## Al1 Ba2 Zn1 (space group Imm2)
MACE-MPA-0 (machine-learned potential) results
B_0: 25 GPa

## Ni4Cu5 (space group I4/mmm)
PBEsol results
B_0: 195 GPa

## Li2SiSO6 (space group R3)
PBEsol results
B_0: 115 GPa

## La3RhIn3Sn2 (space group P-62m)
PET-MAD-S 1.6 (machine-learned potential) results
B_0: 54 GPa

## Mo1 Os3 (space group Pmmn)
MACE-MPA-0 (machine-learned potential) results
B_0: 356 GPa

## pyrite-type cobalt phosphosulfide
PBEsol results
B_0: 178 GPa

## Mn2 Nb1 Ni1 O6 (space group P1)
PBEsol results
B_0: 154 GPa

## Al4 As7 B3 (space group Imm2)
PET-OMat-S (machine-learned potential) results
B_0: 86 GPa